1. TaFe4Al3 (P4/mmm), neutral Al vacancy (next to 5 Al, 8 Fe and 1 Ta), 32-atom cell: HSE06 hybrid DFT electronic density of states near the Fermi level (within about 0.4 eV) 0.374 states/eV per atom, spin polarization around the Fermi energy -15.14 %, maximum local spin moment 3.004 Bohr magnetons
2. Ag2AlF5 (Immm): HSE06 hybrid DFT computed band gap 3.7 eV
3. NbPtGe (P21/m): DFT (PBEsol) (remark: without LO-TO splitting) maximum zone-center phonon frequency (no LO-TO splitting) 277 cm⁻¹
4. ordered WS1.4Se0.6 (Cm), isolated sheet, 2-layer-thick film: rVV10 (remark: doubtful) electron affinity 3.9 eV
5. LiNbO2 (P63/mmc), Se substituting for O, 1 in 16: r2SCAN meta-GGA a-axis length 2.943 Å, c lattice constant 10.80 Å, average distance from the dopant site to its 6 nearest neighbors 2.392 Å, atomic volume change ΔΩ/Ω0 6.351 %
6. ordered Hf0.5Ti0.5N (C2/m), (100) surface, d_slab = 13.9 Å: optB86b-vdW electronic density of states near the Fermi level (within about 0.2 eV) 0.453 states/eV per atom
7. Sn4OF6 (P212121), (010) surface, d_slab = 10.7 Å: DFT (PBEsol) γ_surf 0.1 J/m^2
8. Mg2Cu3P (P63/mmc), Cd on the Mg site, 1 of 12 replaced: r2SCAN meta-GGA electronic density of states near the Fermi level (within about 0.4 eV) 0.210 states/eV per atom
9. Cs3PoSe (P-6), As on the Po site (site 2 of 2), 1 of 6 replaced: r2SCAN meta-GGA a-axis length 9.743 Å, c lattice constant 6.092 Å, average distance from the dopant site to its 9 nearest neighbors 3.936 Å, atomic volume change ΔΩ/Ω0 -1.418 %
10. Ba2SrAu6 (P-31m): HSE06 hybrid DFT (remark: doubtful: the average over energy may be far from the value at the Fermi level itself, and can even change the other way) electronic density of states near the Fermi level (within about 0.4 eV) 0.284 states/eV per atom
11. AgBC4N4 (P-43m), W substituting for Ag, 1 in 4: r2SCAN meta-GGA a-axis length 5.660 Å, average distance from the dopant site to its 4 nearest neighbors 1.948 Å, atomic volume change ΔΩ/Ω0 -4.296 %
12. delafossite ScCuO2 (R-3m), Sr on the Sc site, 1 of 7 replaced: r2SCAN meta-GGA total spin magnetic moment of the cell 1 Bohr magnetons, maximum local spin moment 0.136 Bohr magnetons
13. ordered Sc3Ga0.25Al0.75 (P4/mmm), Mn on the Sc site (site 3 of 5), 1 of 24 replaced: DFT-LDA electronic density of states near the Fermi level (within about 0.4 eV) 1.247 states/eV per atom, spin polarization around the Fermi energy -3.56 %, total spin magnetic moment of the cell 1.188 Bohr magnetons, maximum local spin moment 2.278 Bohr magnetons
14. Rh4Zn2SnSi (P4/mmm), Sb substituting for Sn, 1 in 4: r²SCAN+D3(BJ) electronic density of states near the Fermi level (within about 0.4 eV) 0.299 states/eV per atom
15. ordered Zr3In0.5Al0.5 (Pm-3), vanadium on the Zr site, 1 of 24 replaced: r2SCAN meta-GGA spin polarization around the Fermi energy 4.36 %, total spin magnetic moment of the cell 2.817 Bohr magnetons, maximum local spin moment 2.158 Bohr magnetons
16. LaPd3In2 (P63/mmc), Cd on the In site, doped with 6.25% cadmium: DFT (PBEsol) electronic density of states near the Fermi level (within about 0.4 eV) 0.521 states/eV per atom
17. Sc2HfIn3 (P4/mmm): r²SCAN+rVV10 electronic density of states near the Fermi level (within about 0.2 eV) 0.861 states/eV per atom
18. Ti5GeSi2 (Fmmm): TM electronic density of states near the Fermi level (within about 0.4 eV) 1.023 states/eV per atom
19. YSc3In2N6 (P-3m1), neutral N monovacancy (next to 3 In and 3 Y), 36-atom simulation cell: DFT (PBEsol) (remark: doubtful: the moment doesn't fit the electron count, so bands are partly filled on this k-mesh) total spin magnetic moment of the cell 0.545 Bohr magnetons, maximum local spin moment 0.039 Bohr magnetons
20. Pb5Se3Te2 (Immm), (010) surface, 6.3 Å film: HISS+SOC electron affinity 3.7 eV
21. Zr2TiGeO8 (P2), Al on the Ge site, 1 of 4 replaced: PET-OMat-S (machine-learned potential) substitutional energy -2.6 eV
22. LiGeBiTe3 (P3m1): PET-OMat-S (machine-learned potential) ΔEf -0.4 eV/atom
23. CeNi2 (Fd-3m), Pt on the Ni site, 1 of 16 replaced: HSE12s electronic density of states near the Fermi level (within about 0.4 eV) 0.914 states/eV per atom
24. SiO2 (P-1), Mg on the Si site (site 2 of 2), 1 of 12 replaced: r2SCAN meta-GGA substitutional energy 7.1 eV